Within r2SCAN+D3(BJ), a hexagonal TiRhGe(11-20) slab (P63/mmc, hexagonal) (8.6 Å thick film) is found to have an electronic density of states near the Fermi level (within about 0.2 eV) of 0.752 states/eV per atom.

Within HISS, the (100) surface of TiCo (Pnma) (7.8 Å film) is found to have an electronic density of states near the Fermi level (within about 0.2 eV) of 0.467 states/eV per atom.

Within GGA-PBEsol, the (010) surface of Ta2WMo2 (Fmm2) (9.1 Å film) is found to have an electronic density of states near the Fermi level (within about 0.2 eV) of 0.771 states/eV per atom.

a tetragonal TiVZn4(110) slab (P4/mmm, tetragonal) (5.8 Å thick film) was studied in HSE (remark: doubtful: the cells may be in different spin or electronic states, so their differences needn't come from the stated change), where its electronic density of states near the Fermi level (within about 0.2 eV) equals 0.517 states/eV per atom.

a trigonal AgAl5(10-10) slab (P-3m1, trigonal) (9.9 Å thick film) was studied in r²SCAN, where its electronic density of states near the Fermi level (within about 0.2 eV) equals 0.354 states/eV per atom.

Within LDA, the (101) surface of Ti2Fe (I4/mmm) (8.4 Å film) is found to have an electronic density of states near the Fermi level (within about 0.2 eV) of 0.963 states/eV per atom.

tetragonal In4SnTe5 (I4/mmm, tetragonal) was studied in HSE12s, where its electronic density of states near the Fermi level (within about 0.2 eV) equals 0.454 states/eV per atom.

an orthorhombic La3AlO(100) slab (Cmcm, orthorhombic) (3.8 Å thick film) was studied in r²SCAN, where its electronic density of states near the Fermi level (within about 0.2 eV) equals 1.420 states/eV per atom.